Compound & Symmetry & Case & Method & Remark & Ionization energy [eV] \\
\hline
BN & P-6m2 & sheet, 2 layers & LDA & doubtful & 6.17 \\